NaCuScTe3 (sodium copper scandium telluride) (#11) / r2SCAN+rVV10 / bandwidth of hyperbolic dispersion 0.96 eV / mean interband ε″ (800–2500 nm) 5.7
YMgRh (Pnma) / r²SCAN / bandwidth of hyperbolic dispersion 0.00 eV / mean interband ε″ (800–2500 nm) 35
BaPdO2 (barium palladium oxide) (#123) / r²SCAN / bandwidth of hyperbolic dispersion 0.44 eV / mean interband ε″ (800–2500 nm) 1.4
C14 Laves phase Tc2Y / r²SCAN / bandwidth of hyperbolic dispersion 0.00 eV / mean interband ε″ (800–2500 nm) 66
intermetallic GdCu2Zn3 (#191) / r²SCAN / bandwidth of hyperbolic dispersion 0.00 eV / mean interband ε″ (800–2500 nm) 40
TaNbS (tantalum niobium sulfide) (#129) / r²SCAN / bandwidth of hyperbolic dispersion 0.00 eV / mean interband ε″ (800–2500 nm) 46
intermetallic Ag8Ga2Al (#12) / r²SCAN / bandwidth of hyperbolic dispersion 0.00 eV / mean interband ε″ (800–2500 nm) 37
intermetallic ZnGa8Al2 (#123) / r²SCAN / bandwidth of hyperbolic dispersion 0.00 eV / mean interband ε″ (800–2500 nm) 123